Calculated properties

AFQMC on cohesion (with the RPA's size correction) predicts that aluminium arsenate (#109) has an auxiliary-field QMC cohesive energy E_coh of 5.17 eV per atom and a ratio of the correlation contribution to the total cohesive energy of 44.4 %. AFQMC on cohesion (with the RPA's size correction) gives GaMg2SbO6 (#146) an auxiliary-field QMC cohesive energy E_coh of 4.844 eV per atom and a ratio of the correlation contribution to the total cohesive energy of 40 %. AFQMC on cohesion (with the RPA's size correction) predicts that yttrium oxytelluride (#139) has an auxiliary-field QMC cohesive energy E_coh of 6.603 eV per atom and a ratio of the correlation contribution to the total cohesive energy of 29 %. AFQMC on cohesion (with the RPA's size correction) predicts that Ag3MoO3F3 (R3) has an auxiliary-field QMC cohesive energy E_coh of 4.08 eV per atom and a ratio of the correlation contribution to the total cohesive energy of 52.2 %. AFQMC on cohesion (with the RPA's size correction) predicts that chalcopyrite magnesium germanium phosphide has an auxiliary-field QMC cohesive energy E_coh of 3.561 eV per atom and a ratio of the correlation contribution to the total cohesive energy of 46 %. AFQMC on cohesion (with the RPA's size correction) predicts that orthorhombic MgGeN2 (Pna21) has an auxiliary-field QMC cohesive energy E_coh of 4.58 eV per atom and a ratio of the correlation contribution to the total cohesive energy of 45 %. AFQMC on cohesion (with the RPA's size correction) gives GaSiO3 (#162) an auxiliary-field QMC cohesive energy E_coh of 5.52 eV per atom and a ratio of the correlation contribution to the total cohesive energy of 35 %. AFQMC on cohesion (with the RPA's size correction) predicts that InMg2AgTe4 (#121) has an auxiliary-field QMC cohesive energy E_coh of 2.967 eV per atom and a ratio of the correlation contribution to the total cohesive energy of 40 %.